First-principles data

vdW-DF-cx predicts that VTaSe$_{4}$ in P$\bar{6}$m2 (no spin) (remark: doubtful: it includes the strain energy of another functional's geometry) has an energy relative to the ferromagnetically initialized configuration of 71.61 meV per V atom.
LDA+U gives V$_{2}$TaNbO$_{8}$ in Immm (no spin) (remark: doubtful: it includes the strain energy of another functional's geometry) an energy relative to the ferromagnetically initialized configuration of 1585 meV per V atom.